Calculations on Ag2HgGeTe3Se (space group Cm) with r2SCAN+rVV10 yield an electron m* (∥ b) of 0.094 m_0, an electron mass in a direction 15° away from the perpendicular to the b–c plane of 0.14 m_0 and an effective mass of electrons at an angle of 15° to the crystallographic c axis of 0.17 m_0. With r2SCAN+rVV10, we obtain for RaClF (space group P4/nmm) a Cl 3p orbital occupancy per atom of 5.8, an occupied Cl 3p band center relative to the valence band maximum of -0.60 eV, a F 2p orbital occupancy per atom of 5.8 and an occupied F 2p band center relative to the valence band maximum of -1.97 eV. Calculations on C16H20CuN14 (space group P-1) with r2SCAN+rVV10 yield a shear modulus μ of 7.5 GPa, a Young's modulus of 20.0 GPa, a negative ratio of transverse to axial strain of 0.33, a crystal density of 1.76 g/cm3, a bulk modulus of elasticity of 18.7 GPa and a universal anisotropy factor A_U of 4.8. With r2SCAN+rVV10 shifted to the HSE06 gap, we obtain for CoTeCl (space group C2/m) a refractive index n (λ → ∞) of 3.12, an ε_∞ of 9.76, a refractive index n (λ = 589 nm) of 4.49, an optical anisotropy Δn in the long-wavelength limit of 0.608, a Δn(589 nm) of 1.868 and an E_onset (direct absorption, α = 1/μm) of 1.96 eV.